DFT results

Task: estimate the HSE06 result for Sr at the Al position in w-aluminium nitride (charge 0, spin 1/2, about Cs symmetry, nucleus: Al with 4 N at 1.85 to 1.90 Å, 1.9 Å from the atom with the most spin, mean of 2 alike).
Answer: atomic spin population (Voronoi partitioning) -0.005 electrons, s-orbital spin population in the atom's PAW sphere -0.003 electrons, Np↑ − Np↓ in the atom's PAW sphere -0.006 electrons and d-projected spin magnetization within the atom's PAW sphere 0.003 electrons

Task: estimate the r2SCAN on HSE06 geometries result for an interstitial Ti atom in cubic gallium monoarsenide (charge +1, spin 3/2, about Td symmetry, nucleus: Ti with 4 Ga at 2.63 Å and 6 As at 2.85 Å, part of the defect and with the most spin).
Answer: atomic spin population (Voronoi partitioning) 1.996 electrons

Q: What does PBEsol on HSE06 geometries give for Rh at the Hf position in ordered Hf0.5Zr0.5O2 (space group Pc, #7) (polar orthorhombic phase, Hf and Zr in alternate (001) planes, charge 0, spin 1/2, about C1 symmetry, nucleus: Zr with 7 O at 2.06 to 2.29 Å, 3.62 Å from the atom with the most spin)?
A: The atomic spin population (Voronoi partitioning) is 0.009 electrons.

Q: What does HSE06 give for Os at the In position in bixbyite diindium trioxide (charge +3, spin 1, on the In site with 6 O at a mean 2.19 Å, about C2 symmetry, nucleus: In with 6 O at 2.08 to 2.43 Å, 3.43 Å from the atom with the most spin, mean of 2 alike)?
A: The atomic spin population (Voronoi partitioning) is 0.004 electrons, the s-orbital spin population in the atom's PAW sphere is 0.002 electrons, the Np↑ − Np↓ in the atom's PAW sphere is 0.002 electrons and the d-projected spin magnetization within the atom's PAW sphere is 0.001 electrons.

Task: estimate the HSE06 result for Fe at the Ga position adjacent to O at the N position in wurtzite gallium mononitride (space group P6_3mc, #186) (charge 0, spin 2, about Cs symmetry, nucleus: Fe with 3 N at 1.98 to 2.07 Å and 1 O at 2.20 Å, part of the defect and with the most spin).
Answer: atomic spin population (Voronoi partitioning) 3.651 electrons, s-orbital spin population in the atom's PAW sphere 0.028 electrons, Np↑ − Np↓ in the atom's PAW sphere 0.058 electrons and d-projected spin magnetization within the atom's PAW sphere 3.461 electrons

Q: What does HSE06 give for F at the O position adjacent to an interstitial H atom in zircon-type ZrSiO4 (charge +1, spin 1/2, about C1 symmetry, nucleus: Si with 4 O at 1.60 to 1.73 Å, 3.11 Å from the atom with the most spin) (remark: this charge is never the stable one)?
A: The atomic spin population (Voronoi partitioning) is 0.001 electrons.

Q: What does r2SCAN on HSE06 geometries give for Be at the C position in 4H-carborundum (4H polytype, charge +3, spin 1/2, on the quasi-cubic site of C, about C1 symmetry, nucleus: Si with 3 C at 1.85 to 1.88 Å, with the most spin)?
A: The atomic spin population (Voronoi partitioning) is 0.237 electrons.

Task: estimate the HSE06 result for Li on Zn's site next to interstitial F in InGaZnO4 (space group P2/m) (Ga and Zn ordered in rows, charge -1, spin 1/2, about C1 symmetry, nucleus: In with 6 O at 2.14 to 2.23 Å, 5.04 Å from the atom with the most spin).
Answer: atomic spin population (Voronoi partitioning) 0.000 electrons

Q: What does PBEsol on HSE06 geometries give for Hf on Si's site next to Sn on Si's site in alpha-quartz SiO2 (space group P3221) (charge +1, spin 1/2, about C1 symmetry, nucleus: Si with 4 O at 1.61 to 1.62 Å, 4.74 Å from the atom with the most spin)?
A: The atomic spin population (Voronoi partitioning) is 0.000 electrons.

Task: estimate the r2SCAN on HSE06 geometries result for Al at the Zr position adjacent to Ta at the Zr position in monoclinic zirconium(IV) oxide (space group P2_1/c, #14) (charge -1, spin 1/2, about C1 symmetry, nucleus: Ta with 7 O at 2.02 to 2.23 Å, part of the defect and with the most spin).
Answer: atomic spin population (Voronoi partitioning) 0.542 electrons

Q: What does HSE06 give for an interstitial Ag atom in m-hafnium(IV) oxide (charge +2, spin 1/2, about Ci symmetry, nucleus: Hf with 7 O at 2.03 to 2.25 Å and 1 Ag at 2.59 Å, 2.59 Å from the atom with the most spin, mean of 2 alike)?
A: The atomic spin population (Voronoi partitioning) is -0.009 electrons, the Np↑ − Np↓ in the atom's PAW sphere is -0.001 electrons and the d-projected spin magnetization within the atom's PAW sphere is -0.007 electrons.

Task: estimate the HSE06 result for a substitutional Pt atom adjacent to an interstitial Li atom in diamond cubic elemental silicon (space group Fd-3m, #227) (charge -1, spin 1, about Cs symmetry, nucleus: Si with 4 Si at 2.35 to 2.36 Å, 3.82 Å from the atom with the most spin, mean of 2 alike) (remark: the ground state is unsure; sensitive to the k-mesh).
Answer: atomic spin population (Voronoi partitioning) 0.041 electrons, s-orbital spin population in the atom's PAW sphere 0.003 electrons, Np↑ − Np↓ in the atom's PAW sphere 0.008 electrons and d-projected spin magnetization within the atom's PAW sphere 0.004 electrons

Q: What does DD-PBE0 on HSE06 geometries give for Mn on Si's site in Si2N2O (space group Cmc21) (charge -2, spin 5/2, about C1 symmetry, nucleus: Si with 1 O at 1.64 Å and 3 N at 1.65 to 1.75 Å, 3.07 Å from the atom with the most spin)?
A: The atomic spin population (Voronoi partitioning) is 0.011 electrons.

Q: What does r2SCAN on HSE06 geometries give for a substitutional Pd atom in carbon (space group Fd-3m, #227) (charge -2, spin 1, about C3v symmetry, nucleus: C with 4 C at 1.52 to 1.55 Å, 4.0 Å from the atom with the most spin, mean of 3 alike)?
A: The atomic spin population (Voronoi partitioning) is 0.017 electrons.

Q: What does PBEsol on HSE06 geometries give for La on Hf's site next to Si on Hf's site in HfSiO4 (space group I41/amd) (charge -2, spin 1/2, about C1 symmetry, nucleus: Hf with 8 O at 2.00 to 2.36 Å, 3.94 Å from the atom with the most spin)?
A: The atomic spin population (Voronoi partitioning) is 0.003 electrons.

Task: estimate the PBEsol on HSE06 geometries result for Si at the P position in zinc blende indium monophosphide (space group F-43m, #216) (charge 0, spin 1/2, about Cs symmetry, nucleus: Si with 4 In at 2.55 to 2.65 Å, part of the defect and with the most spin) (remark: sensitive to the k-mesh).
Answer: atomic spin population (Voronoi partitioning) 0.154 electrons